Crystal & Space group & Case & Functional & Bandgap of the HSE06 calculation used as input to G0W0 [eV] \\
\hline
monoclinic Cu$_3$Mn$_2$SbO$_6$ & C2/m & start: HSE06 & DFT (HSE06) & 2.09 \\
monoclinic Cu$_2$MnSnO$_4$ & P2/m & start: HSE06 & DFT (HSE06) & 1.60 \\
Ag2RuCO2F6 & P-1 & start: HSE06 & DFT (HSE06) & 2.34 \\
triclinic CuCd$_4$O$_5$ & P-1 & start: HSE06 & DFT (HSE06) & 1.11 \\
Ruddlesden–Popper Sr$_3$V$_2$O$_7$ & - & - & DFT (HSE06) & 1.99 \\
monoclinic NiN$_2$O$_2$F$_4$ & C2/m & start: HSE06 & DFT (HSE06) & 2.46 \\